Simulation summary

Within PBEsol, a neutral In vacancy in InAlN2 (P3m1) (36-atom cell, from the pure elements) is found to have a defect formation enthalpy ΔH_f of 6.10 eV.
A neutral Al-on-Cu antisite defect in Al3Cu2 (P-3m1) (aluminum-rich, 30 atoms/cell) was studied in AM05 (remark: doubtful: it includes the strain energy of another functional's geometry), where its defect formation enthalpy ΔH_f equals 1.25 eV.
A neutral Zr vacancy in ZrTiN2 (R-3m) (32-atom cell, from the pure elements) was studied in PBEsol, where its defect formation enthalpy ΔH_f equals 3.26 eV.
Within PBEsol, a neutral vacancy on the B sublattice in NbTiB4 (P-3m1) (54-atom supercell, referenced to the pure elements) is found to have a defect formation enthalpy ΔH_f of 1.56 eV.
Within PBEsol, a neutral Ga interstitial in theta-CuGa2 (P4/mmm) (24-atom cell, Ga-rich) is found to have a defect formation enthalpy ΔH_f of 1.67 eV.
A neutral vacancy on the Hf sublattice in Hf2AgLaO6 (Pmn2_1) (40-atom supercell, referenced to the pure elements) was studied in PBE (remark: doubtful), where its defect formation enthalpy ΔH_f equals 12.28 eV.
Within MACE-MPA-0 (machine-learned potential), a neutral P-on-In antisite defect in ordered Al0.25In0.75P (P-43m) (32-atom supercell, referenced to the pure elements) is found to have a defect formation enthalpy ΔH_f of 1.76 eV.
Within PET-OMat-S (machine-learned potential), a neutral Si vacancy (next to 3 C) in CSi3 (P3m1) (36-atom cell, C-rich) is found to have a defect formation enthalpy ΔH_f of 0.15 eV.
A neutral O interstitial in LaAlO3 (Imma) (40-atom cell, from the pure elements) was studied in MACE-MPA-0 (machine-learned potential), where its defect formation enthalpy ΔH_f equals 2.31 eV.
Neutral O in an interstitial position in B1 ZrN (zirconium-rich, 32 atoms/cell) was studied in WC (remark: doubtful: it includes the strain energy of another functional's geometry), where its defect formation enthalpy ΔH_f equals -0.05 eV.
A neutral O vacancy (next to 1 Hf and 1 Zr) in Hf3ZrO8 (I-42m) (24-atom cell, from the pure elements) was studied in PBE, where its defect formation enthalpy ΔH_f equals 5.94 eV.
Within PBE, a neutral vacancy on the W sublattice in α-WSi2 (tungsten-rich, 27 atoms/cell) (remark: doubtful: it includes the strain energy of another functional's geometry) is found to have a defect formation enthalpy ΔH_f of 3.08 eV.